Calculations on Zn7Si9Sb16 (space group P-4) with r2SCAN yield a V/N of 27.7 Å³ per atom.